Simulation summary

Q: What does r2SCAN0 give for In₂AlP₂As in P3m1?
A: The calculated widest gap in the density of states around E_F is 2.424 eV and the calculated electronic gap between occupied and empty levels is 2.424 eV.

Task: estimate the r²SCAN result for gold thallium selenide (AuTlSe₂) in I4̄m2.
Answer: cell length a 3.777 Å, lattice parameter c 14.52 Å, density 8.965 g/cc, nearest-neighbor distance averaged over all atoms 2.718 Å and shortest interatomic distance 2.519 Å